crystal, space group, system, theory, remark, result
In5N3P2, R-3m, -, PET-OMAD-S (machine-learned potential), without LO-TO splitting, top zone-centre optical mode 437 cm^-1
brownmillerite Ba₂In₂O₅, -, "+2.4% [100] uniaxial strain, lateral dimensions fixed", DFT (r2SCAN), -, "total energy per atom referenced to zero strain 4.557 meV atom⁻¹; uniaxial stress (+ tensile, − compressive) 3.483 GPa"